DFT results

When Sc2PdSn [No. 225] is calculated with PBEsol, the net magnetic moment μ is 0.00 μ_B/atom. We ran r2SCAN+U on FeOF [No. 10] and found that its net magnetic moment μ is 0.00 μ_B/atom. We ran r2SCAN+rVV10 on Sr3MgCdAs2Se2 [No. 160] and found that its net magnetic moment μ is 0.00 μ_B/atom. When LaPtIn [P-62m] is calculated with r2SCAN, the net magnetic moment μ is 0.00 μ_B/atom. We ran r2SCAN+U on RbNiO2 [No. 122] and found that its net magnetic moment μ is 0.00 μ_B/atom. We ran r2SCAN on CoIr [No. 166] and found that its net magnetic moment μ is 0.00 μ_B/atom. When InSe [Pnnm] is calculated with r2SCAN+rVV10, the net magnetic moment μ is 0.00 μ_B/atom. We ran r2SCAN+rVV10 on Cd3Al2F12 [No. 230] and found that its net magnetic moment μ is 0.00 μ_B/atom. We ran r2SCAN on Li3InGeSe5 [No. 33] and found that its net magnetic moment μ is 0.00 μ_B/atom. When Ba3SnIr2O9 [No. 194] is calculated with r2SCAN, the net magnetic moment μ is 0.00 μ_B/atom. We ran r2SCAN+rVV10 on KCuSi10O21 [P2/c] and found that its net magnetic moment μ is 0.00 μ_B/atom. We ran HSE06 on Ca2Mg4P3Cl3 [No. 147] and found that its net magnetic moment μ is 0.00 μ_B/atom. We ran r2SCAN on GdY2Sc3O6(O2)3 [Cm] (remark: the magnetic order is undecided) and found that its net magnetic moment μ is 0.39 μ_B/atom. We ran r2SCAN on Tl2Zr6N5 [No. 166] and found that its net magnetic moment μ is 0.00 μ_B/atom. When Hf3Ti2N6 [No. 166] is calculated with PBEsol, the net magnetic moment μ is 0.00 μ_B/atom. We ran r2SCAN on Mg3InTe4 [No. 166] and found that its net magnetic moment μ is 0.00 μ_B/atom.